Computed values

Calculations on H-type La2Si2O7 (+1.5% uniaxial strain along [010]) with PBEsol yield a lowest optical phonon frequency at Γ (imaginary shown as negative) of 45.02 1/cm, a direction-averaged optical dielectric constant of 3.738 and a long-wavelength index of refraction (isotropic average) of 1.933. Measurements on unstrained La2Si2O7 (phase not stated) find a refractive index of 1.762 (at 589 nm, greatest principal value). Calculations on YAuO2 (space group P63/mmc) (+3% uniaxial strain along [11-20]) with PET-OMAD-S+D3(BJ) (machine-learned potential) yield an elastic strain energy of 5.965 meV/atom and a uniaxial stress (tension positive) of 3.919 GPa.